Calculated properties

PBEsol ΔSCF on r2SCAN+rVV10 geometries predicts that a surface Hf atom (bonded to 6 O, and to N of the adsorbate; 1.1 Å below the adsorbate-free surface's top heavy atom) beside intact adsorbed NH3 on hydroxylated monoclinic HfO2(001), with 7.6 bridging OH per nm² (coverage 0.95 per nm²) (remark: its lab check passed, but had no case like this; less sure for a transition metal in a compound) has a Hf 4f7/2 core-level shift with respect to the substrate line of -0.01 eV.